Simulation summary

## Y₂Sc₄InN₇ in Cm
DFT (LDA) results
shortest Sc nearest-neighbour distance: 2.202 Å
maximum first-shell bond length around scandium: 2.356 Å